DFT results

r²SCAN+rVV10 run on GeSc2Se2Te2 in R-3m finished: DOS near EF (about ±0.2 eV) = 0.686 states/eV per atom
DFT (r2SCAN) run on TiZrHfN3 in #156, biaxially strained by +2.4% in the (0001) plane finished: DOS near EF (about ±0.2 eV) = 0.355 states/eV per atom, strain energy Es = 17.84 meV per atom, ⟨σ∥⟩ (tension positive) = 10.71 GPa
DFT (r2SCAN) run on Ta3W2C5 in R-3m, +3% biaxial strain in the (0001) plane finished: DOS near EF (about ±0.2 eV) = 0.391 states/eV per atom, strain energy Es = 37.77 meV per atom, ⟨σ∥⟩ (tension positive) = 17.70 GPa
revPBE run on SnSi2 in P3m1, on the lattice of GeSi2 finished: DOS near EF (about ±0.2 eV) = 0.092 states/eV per atom
PBE+D3 run on InAg2Mg in #225, uniaxial [111] strain of -3% (remark: doubtful: the k-mesh, or the interpolation on it, may be too coarse) finished: DOS near EF (about ±0.2 eV) = 0.205 states/eV per atom, average Fermi velocity = 14.14 10⁵ m/s
DFT-LDA run on Co5Ir in #38, pressure: 6 GPa finished: DOS near EF (about ±0.2 eV) = 1.105 states/eV per atom, spin polarization around the Fermi energy = -20.28 %, largest atomic spin magnetic moment = 1.794 μB
DFT (r2SCAN) run on CuMo in #166 finished: DOS near EF (about ±0.2 eV) = 0.679 states/eV per atom, average Fermi velocity = 6.152 10⁵ m/s
DFT-LDA run on Ti2Pb3C3Sn2 in #160 finished: DOS near EF (about ±0.2 eV) = 0.725 states/eV per atom, spin polarization around the Fermi energy = 1.92 %
DFT (r2SCAN) run on cubic perovskite WLiO3 in #221 finished: DOS near EF (about ±0.2 eV) = 0.197 states/eV per atom
WC run on hcp cobalt in #194 finished: DOS near EF (about ±0.2 eV) = 0.852 states/eV per atom, spin polarization around the Fermi energy = -60.66 %, largest atomic spin magnetic moment = 1.628 μB [measured: ordered moment = 1.72 μB (for Co, 0 K, neutron diffraction)]
DFT (PBEsol) run on MgTiCo6C2 in P4/mmm, +2% uniaxial strain along [100] (remark: doubtful: the average over energy may be far from the value at the Fermi level itself, and can even change the other way) finished: DOS near EF (about ±0.2 eV) = 0.446 states/eV per atom
DFT (r2SCAN) run on Ta3Al5 in Pmmm, +3% shear strain between [010] and [001] finished: DOS near EF (about ±0.2 eV) = 0.447 states/eV per atom, strain energy Es = 4.600 meV per atom, τ = 3.036 GPa
DFT (r2SCAN) run on CsCl-type PdCa in #221 finished: DOS near EF (about ±0.2 eV) = 0.349 states/eV per atom
DFT (PBE) run on BiFe2LaO6 in #155 finished: DOS near EF (about ±0.2 eV) = 0.525 states/eV per atom, spin polarization around the Fermi energy = -51.24 %, largest atomic spin magnetic moment = 2.851 μB
DFT (PBE) run on Hg2Pd2Y3Li in #166 finished: DOS near EF (about ±0.2 eV) = 0.765 states/eV per atom
WC run on PdPtFe2 in #65, lattice parameters set to Fe2PtNi values finished: DOS near EF (about ±0.2 eV) = 0.584 states/eV per atom, average Fermi velocity = 4.683 10⁵ m/s, spin polarization around the Fermi energy = -31.81 %, largest atomic spin magnetic moment = 2.779 μB
DFT-LDA run on Co2Fe3 in #69, biaxially strained by +0.75% in the (001) plane finished: DOS near EF (about ±0.2 eV) = 1.315 states/eV per atom, spin polarization around the Fermi energy = -34.07 %, largest atomic spin magnetic moment = 2.383 μB
DFT (PBEsol) run on W2HfTa2C5 in #12 finished: DOS near EF (about ±0.2 eV) = 0.327 states/eV per atom
DFT (PBEsol) run on Ni2Pt3PdFe2 in #47 finished: DOS near EF (about ±0.2 eV) = 0.860 states/eV per atom, spin polarization around the Fermi energy = -54.08 %, largest atomic spin magnetic moment = 3.090 μB
revPBE run on MoHfSr2N4 in #12 finished: DOS near EF (about ±0.2 eV) = 0.502 states/eV per atom
TPSS run on cubic perovskite SRO finished: DOS near EF (about ±0.2 eV) = 0.327 states/eV per atom, spin polarization around the Fermi energy = -31.65 %, largest atomic spin magnetic moment = 1.380 μB [measured: SrRuO3 (perovskite, Pnma): ordered moment = 1.4 μB (for Ru, neutron diffraction)]
WC run on copper antimony ditelluride (CuSbTe2) in #160, pressure: 4 GPa (remark: doubtful: it relaxed to a cell whose proportions differ from the given one's by over 8%) finished: DOS near EF (about ±0.2 eV) = 0.569 states/eV per atom, average Fermi velocity = 7.269 10⁵ m/s
rSCAN run on PbSi2C2Sn in #156 finished: DOS near EF (about ±0.2 eV) = 0.292 states/eV per atom
DFT (PBE) run on TaNb2C3 in Immm, +4.5% shear strain between [010] and [100] finished: DOS near EF (about ±0.2 eV) = 0.339 states/eV per atom, strain energy Es = 11.85 meV per atom, τ = 7.643 GPa
rev-vdW-DF2 run on NiO in P4/nmm finished: DOS near EF (about ±0.2 eV) = 0.828 states/eV per atom
DFT-LDA run on CuMnAl2 in #123 finished: DOS near EF (about ±0.2 eV) = 0.453 states/eV per atom, average Fermi velocity = 4.140 10⁵ m/s, spin polarization around the Fermi energy = -14.72 %, largest atomic spin magnetic moment = 2.025 μB
PBE+rVV10L run on SnGe7 in Cm, at 0.5 GPa finished: DOS near EF (about ±0.2 eV) = 0.043 states/eV per atom
DFT-LDA run on ZnNdSbO in #129, biaxially strained by +1.5% in the (001) plane finished: DOS near EF (about ±0.2 eV) = 2.618 states/eV per atom, spin polarization around the Fermi energy = 96.12 %, largest atomic spin magnetic moment = 2.955 μB, strain energy Es = 3.158 meV per atom, ⟨σ∥⟩ (tension positive) = 1.913 GPa
DFT (PBEsol) run on NbSi3C3Sn in #8, lattice parameters set to GeSi3C3Sn values finished: DOS near EF (about ±0.2 eV) = 0.398 states/eV per atom
DFT (PBE) run on NiAsS3 in C2/m, on the lattice of NiPS3 finished: DOS near EF (about ±0.2 eV) = 0.780 states/eV per atom
DFT (r2SCAN) run on InB2Sb3 in Fmm2 (remark: doubtful) finished: DOS near EF (about ±0.2 eV) = 0.348 states/eV per atom
DFT (PBEsol) run on rhenium tetraboride (ReB4) in #71 finished: DOS near EF (about ±0.2 eV) = 0.210 states/eV per atom